Calculated properties

formula, space group, system, theory, remark, result
HfSeS, P3m1, -, r2SCAN meta-GGA, -, n_o 3.217; refractive index for light polarized along the c axis 2.286
Hf₂Se₃S₃, Pm, -, r2SCAN and r2SCAN+rVV10, -, largest component of the Pockels tensor 5.01 pm/V; largest product of the cubed refractive index and the Pockels coefficient 123 pm/V; largest electro-optic n³r normalised to the permittivity along the field 12.5 pm/V
BaPt₅, P6/mmm, -, r2SCAN meta-GGA, -, room-temperature resistivity 21.0 micro-ohm cm
MnVO(PO₄), P-1, T = 600 K, r2SCAN+U, -, median mean free path of heat-carrying phonons 17 nm; median speed of heat-carrying phonons 3.2 km/s; median phonon scattering time for heat-carrying modes 4.8 ps
triclinic magnesium pyrovanadate, -, mobile holes (h⁺), r2SCAN + SOC, "The holes are so heavy that they may hop rather than move in bands, which the calculation assumes", maximum PF/τ at 300 K 7.1 ×10¹⁰ W/(m K² s); maximum PF/τ at 600 K 8.5 ×10¹⁰ W/(m K² s); maximum PF/τ at 900 K 8.6 ×10¹⁰ W/(m K² s)
Mg₂MnNbO₆, P1, -, r2SCAN+U, -, vibrational free energy at 50 K 71 meV per atom; vibrational free energy at 100 K 70 meV per atom; vibrational free energy at 200 K 64 meV per atom; vibrational free energy at 298 K 50 meV per atom; vibrational free energy at 600 K -25 meV per atom; vibrational free energy at 1000 K -181 meV per atom
MgS, R3m, holes, r2SCAN + SOC, -, Seebeck coefficient α for a doping density of 1e+18/cm³ at 300 K 626 uV/K; Seebeck coefficient α for a doping density of 1e+19/cm³ at 300 K 429 uV/K; Seebeck coefficient α for a doping density of 1e+20/cm³ at 300 K 246 uV/K; Seebeck coefficient α for a doping density of 1e+21/cm³ at 300 K 112 uV/K
Co₄MnSe₈, F-43m, -, r2SCAN meta-GGA, -, Co-projected ⟨ω_ph⟩ 211 cm-1; Mn-projected ⟨ω_ph⟩ 204 cm-1; Se-projected ⟨ω_ph⟩ 160 cm-1